[G0W0@r2SCAN (with r2SCAN's spin-orbit coupling added)] CsLu2O4H (space group I4mm, #107): computed least direct gap by G0W0 with spin-orbit coupling = 4.80 eV, computed excess of the least direct gap over the band gap by G0W0 with spin-orbit coupling = 0.00 eV
[DFT-PBE] potassium hexafluoroniobate(V) (space group Cmcm, #63): density = 1.86 g/cm³, energy above competing phases = 17 meV/atom, cohesive energy = 5.03 eV/atom